DFT results

r²SCAN gives B on Si's site next to Se on Si's site in diamond cubic Si (Fd-3m) (charge +1, C3v symmetry) an average B–Si bond length (3 bonds of the defect B, 64-site supercell) of 2.068 Å and a total magnetic moment (spin contribution) of 0 Bohr magnetons. PBEsol at r2SCAN's lattice predicts that B on C's site next to Cl on C's site in 4H-SiC (P63mc) (4H polytype, charge 0, C1 symmetry) has a mean separation of the defect's boron atom from 3 neighbouring silicon atoms of 1.892 Å.